{"compound": "monoclinic HfO2", "system": "Sc-Si pair (Sc_Hf–Si_Hf), charge 0, spin 1/2, about C1 symmetry, nucleus: Hf with 7 O at 2.05 to 2.24 Å, 3.1 Å from the atom with the most spin", "method": "r2SCAN on HSE06 geometries", "remark": "a lower, rearranged state exists", "Voronoi spin population of the atom [electrons]": -0.004}
{"compound": "4H-SiC", "system": "Mg-P pair (Mg_Si–P_C), 4H polytype, charge +2, spin 3/2, on the quasi-cubic site of C and the quasi-cubic site of Si, about C3v symmetry, nucleus: Si with 4 C at 1.85 to 1.93 Å, 1.89 Å from the atom with the most spin, mean of 3 alike", "method": "DD-PBE0 on HSE06 geometries", "Voronoi spin population of the atom [electrons]": 0.015}